Crystal	System	Theory	Shift in the local vacuum level above the surface upon adsorption [eV]	Adsorbate magnetic moment, Hirshfeld spin analysis, magnitude [Bohr magnetons]
NO adsorbed on bare Si(100), with buckled dimers (p(2×2))	coverage 0.85 per nm², intact	r2SCAN+rVV10	0.11	0.01